First-principles data

formula & symmetry & system & method & remark & result & measured \\
\hline
trigonal PbSiGe2(11-20) & P3m1 & 4.2 Å slab & GGA-PBEsol & - & electron affinity 4.5 eV & - \\
monoclinic Co3Ni2Si10 & C2/m & zinc substitutional on silicon (Zn_{Si}) (site 5 of 5), 1 of 30 replaced & GGA-PBEsol & - & lattice constant a 6.533 Å; lattice constant b 3.772 Å; lattice constant c 15.58 Å; mean distance from the doped site to its 4 nearest neighbours 2.405 Å; change in volume per atom 0.473 % & - \\
monoclinic TaTi2Ge2Si4 & P2 & - & WC & doubtful: it includes the strain energy of another functional's geometry & energy of mixing from Ta3Ge2Si4 and Ti3Ge2Si4 in the C222 structure -20.06 meV/atom & - \\
monoclinic In5As2Sb3 & Cm & neutral arsenic vacancy (V_{As}) (site 1 of 2), 30-atom cell, μi = μi(pure element) & r²SCAN & doubtful & formation energy 2.6 eV & - \\
orthorhombic Ni2AlSb & Pmm2 & - & PET-OMat-S (machine-learned potential) & - & lowest optical phonon at the zone centre (negative if imaginary) 98.12 cm⁻¹ & - \\
rhombohedral Al2PAs & R-3m & - & MACE-MPA-0 (machine-learned potential) & - & bulk modulus 93 GPa & - \\
rock-salt CaO & Fm-3m & (110) surface, 8.6 Å film & PBE+D3(BJ) & - & calculated smallest direct gap 1.982 eV & bulk CaO (NaCl structure, Fm-3m): smallest direct gap = 6.88 eV (2 K, at X) \\
tetragonal Ti2FeCo & P4/mmm & - & LDA & - & density of states within about 0.4 eV of the Fermi level 0.899 states/eV per atom; largest spin moment on one atom 0.000 μB & - \\
B2 CsBr(110) & - & 6.0 Å slab & HSE06@PBE & - & electron affinity 1.1 eV & - \\
rhombohedral PtCoFe6 & R-3m & neutral iron vacancy (V_{Fe}) (next to 3 Co, 10 Fe and 1 Pt), 32-site supercell & r²SCAN & - & density of states within about 0.4 eV of the Fermi level 0.464 states/eV per atom; spin polarisation near the Fermi level -46.49 %; net spin moment of the cell 73.27 μB; largest spin moment on one atom 2.999 μB & - \\
monoclinic WMoTe4 & Cm & 2D sheet, number of layers: 4 & HSE06@PBE & doubtful & electron affinity 3.5 eV & - \\
orthorhombic CoNiGeSi & Pmn21 & - & r²SCAN & - & density of states within about 0.4 eV of the Fermi level 0.336 states/eV per atom & - \\